Calculated properties

Calculations on V_Se in bulk Janus 3R-MoSeS with r²SCAN+rVV10 with HSE06 band edges yield a unpaired electrons (charge 0) of 0.00, a unpaired electrons (charge -1) of 1 and a unpaired electrons (charge -2) of 2. With r2SCAN meta-GGA, we obtain for a (110) slab of Ca-Pt-Au compound Ca5Pt4Au (P4/mmm) (Ca5Pt4Au-terminated, with Ca5Pt4Au beneath) a work function of 3.11 eV. With r²SCAN with HSE06 band edges, we obtain for V_As in CaAs2O6 (P-31m) a transition level above valence band (-4/-5) of 5.49 eV and a transition level below conduction band (-4/-5) of 0.22 eV. Calculations on niobium platinum selenide (Nb2PtSe7) (C2/m) with r²SCAN+rVV10 yield a nearest neighbours (Nb–Se) of 2.50 Å, a nearest neighbours (Pt–Se) of 2.50 Å and a nearest neighbours (Se–Se) of 2.61 Å. With r²SCAN+rVV10, we obtain for zinc chloride (ZnCl2) (P4_2/nmc) a calculated layer band gap of 5.04 eV. With r2SCAN meta-GGA, we obtain for the (10-10) surface of HfCo6Ge6 (P6/mmm) (ending in half a plane of Ge over 4 Co) a work function of 4.91 eV. With PBE0, we obtain for the Hf_Ga–Zr_Ga complex in monoclinic Ga2O3 a binding energy (positive if they attract) (Hf_Ga(+1) + Zr_Ga(+1) → Hf_Ga–Zr_Ga(+2)) of -0.28 eV. Calculations on the (110) surface of Y11Ni4In9 (Cmmm) (ending in YIn over YIn and In) with r2SCAN meta-GGA yield a work function of 3.57 eV. With r2SCAN meta-GGA, we obtain for a (110) slab of fcc Ca (Ca-terminated, with Ca beneath) an outer atoms move out from slab middle (Ca) of -0.04 Å. With r²SCAN+rVV10 with HSE06 band edges, we obtain for In3AsP2 (Cc) a p type limit above valence band of -0.58 eV and a n type limit below conduction band of -0.90 eV. Calculations on a (001) slab of Mg-Zr-Ni-Bi compound MgZrNi2Bi2 (I-42d) (terminated by half a plane of Ni, with MgZrBi2 beneath) with r2SCAN meta-GGA yield an empty surface states below conduction bottom of 0.16 eV and a tensile surface stress averaged over directions of 0.2 N/m. Calculations on interstitial Pd in Ta2PdS6 (C2/m) with r²SCAN+rVV10 with HSE06 band edges (remark: further charges may be stable) yield a transition level above valence band (+2/+1) of 0.23 eV, a transition level below conduction band (+2/+1) of 0.07 eV, a transition level above valence band (+1/0) of 0.29 eV and a transition level below conduction band (+1/0) of 0.02 eV. Calculations on interstitial H in Ru2Ge3 (Pbcn) with r²SCAN with HSE06 band edges yield a transition level above valence band (+1/0) of 0.86 eV and a transition level below conduction band (+1/0) of 0.01 eV. Calculations on a (110) slab of PrSiP3 (Pna2_1) (terminated by half a plane of P, with SiP, Pr, Pr, P, SiP (out of SiP2) and P beneath) with r2SCAN meta-GGA yield a surface energy of 0.67 J/m2. Calculations on In vacancy in In6TeO12 (R-3) (in the growth that favours it most) with r²SCAN with HSE06 band edges (remark: further charges may be stable) yield a formation energy with Fermi level at valence band top (charge +3) of 2.70 eV, a formation energy with Fermi level at valence band top (charge +2) of 3.10 eV, a formation energy with Fermi level at valence band top (charge +1) of 4.19 eV, a formation energy with Fermi level at valence band top (charge 0) of 5.95 eV, a formation energy with Fermi level at valence band top (charge -1) of 7.89 eV and a formation energy with Fermi level at valence band top (charge -2) of 9.74 eV. Calculations on a disordered solid solution of Cu2CdSi0.375Ge0.625S4 (Pmn2_1) with r2SCAN meta-GGA yield a mixing energy of 0.8 meV/atom, an interaction parameter of 0.026 eV per shared site, a density of 4.50 g/cm³ and a volume above Vegard's law of 0.0 %. With r²SCAN+rVV10 with HSE06 band edges, we obtain for Cu2CdGeTe2Se2 (Fmm2) a p type limit above valence band of -0.15 eV and a n type limit below conduction band of 0.20 eV. Calculations on Cl_Te in cubic CdTe with HSE06 hybrid DFT (remark: further charges may be stable) yield a transition level above valence band (+1/0) of 1.56 eV and a transition level below conduction band (+1/0) of 0.01 eV. Measurements on CdTe (F-43m) find a defect level below the conduction band of 0.01448 eV (for Cl, donor, Te site, photoluminescence) and a defect level below the conduction band of 0.014 eV (for Cl, donor on Te site). With r2SCAN meta-GGA, we obtain for a (001) slab of tetragonal MoB (B-terminated, with Mo beneath) a surface energy of 2.90 J/m2. Calculations on a (100) slab of Ba2Cd(HPO4)2(H2PO4)2 (P2_1/c) (terminated by HO (out of HO2), with H, half a plane of O, half a plane of O, P, O (out of HO2) and H beneath, from the bulk band edges) with r2SCAN meta-GGA yield an electron affinity of 2.39 eV. With r²SCAN+rVV10, we obtain for a (10-11) slab of Sr3Te2S (P-3m1) (terminated by half a plane of Sr, with Te, Sr and S beneath) an outer atoms move out from slab middle (Sr) of -0.01 Å. With r2SCAN meta-GGA, we obtain for a (011) slab of Zr-Ti compound ZrTi (Amm2) (terminated by 2 Zr, with Zr beneath) a work function of 3.30 eV. Calculations on a disordered solid solution of HfAl1.5Mn0.5 (P6_3/mmc) with r2SCAN meta-GGA yield a mean sizes of spin moments in atomic spheres (Hf) of 0.11 μB and a mean sizes of spin moments in atomic spheres (Mn) of 3.16 μB. With r²SCAN+rVV10 with HSE06 band edges, we obtain for O_S in titanium sulfide (TiS2) (R-3m) (in the growth environment that most promotes this defect) a formation energy with Fermi level in mid gap of 0.46 eV.